DFT results

r²SCAN+D3(BJ) gives Ca2CdI2Br4 in C2/m a me* of 0.43 mₑ. r2SCAN gives monoclinic CdZn₅S₄Te₂ in Cm a lowest q = 0 optical phonon frequency ν_opt (minus sign if imaginary) of 44.52 cm-1. PBEsol gives NaLiCdO2 in P3m1 (+1.5% biaxial strain in the (11-20) plane) (remark: without LO-TO splitting) a top zone-centre optical mode of 486 cm-1. PBEsol predicts that rhombohedral Ti₂Ge₅C₇ in R3m (under biaxial strain of +2.4% in the (0001) plane) has an E_strained − E_unstrained of 17.00 meV per atom and a mean in-plane stress (negative in compression) of 8.898 GPa.